Y2Al2C3 in R-3m, no. 166, temperature: 300 / Boltzmann equation in PET-MAD, on a structure that the potential relaxed and DFT didn't / mean frequency-normalised phonon linewidth at room temperature from MLIP-based Boltzmann transport: 1.09 % / off-diagonal fraction κOD/κL at room temperature (phonon Boltzmann transport, MLFF): 1.40 % / τ_4ph⁻¹/τ_tot⁻¹ for heat-carrying phonons at room temperature (machine-learned potential, Boltzmann equation): 3.3 % / phonon mean-free-path at a normalised accumulated thermal conductivity of 0.5 at room temperature (Peierls–Boltzmann equation, ML interatomic potential): 54.3 nm